We ran r2SCAN+rVV10 on Ba2YScTe5 (Cmc21, no. 36) and found that its V_zz at the Y nucleus is 0.99 ×10²¹ V/m², its η_Q(Y) is 0.86, its V_zz at the Sc nucleus is -2.16 ×10²¹ V/m², its η_Q(Sc) is 0.63, its Sc NQCC (absolute value) is 11.5 MHz and its highest ν_NQR(Sc) is 2.36 MHz.

We ran r²SCAN on LaYRhZn (F-43m) and found that its 400–700 nm absorption cross section per volume of a sphere in water in the small-particle limit is 17 μm²/μm³ and its 700–1350 nm absorption cross section per volume of a sphere in water in the small-particle limit is 8.4 μm²/μm³.

When PtGaSn (F-43m, no. 216) is calculated with r²SCAN, the volume is 20.0 Å³ per atom.

When TiTa5Nb4 (C2/m, no. 12) is calculated with r²SCAN, the 400–700 nm absorption cross section per volume of a sphere in water in the small-particle limit is 17 μm²/μm³ and the 700–1350 nm absorption cross section per volume of a sphere in water in the small-particle limit is 3.7 μm²/μm³.

We ran r2SCAN+rVV10 on C9H12BIO5 (P-1, no. 2) and found that its average C Bader charge is 0.24 e, its average H Bader charge is 0.15 e, its average B Bader charge is 2.31 e, its average O Bader charge is -1.28 e and its average I Bader charge is 0.12 e.

When Ba2Sr2As2O (I4/mmm, no. 139) is calculated with r2SCAN+rVV10, the pressure derivative of the band gap is -42.0 meV/GPa, the calculated band gap volume deformation potential is 2.05 eV, the calculated volume deformation potential of the minimum direct band gap is 2.05 eV and the bulk modulus is 48.9 GPa.

When Sc2ZrGaC (P4/mmm, no. 123) is calculated with r²SCAN, the G-modulus is 96.3 GPa, the tensile modulus is 228 GPa, the Poisson's coefficient ν is 0.18, the crystal density is 4.89 g/cc, the bulk modulus is 119 GPa and the universal anisotropic index is 0.15.

We ran r²SCAN on Co2FePdSe6 (R3, no. 146) and found that its magnetic moment is 0.33 μB per atom.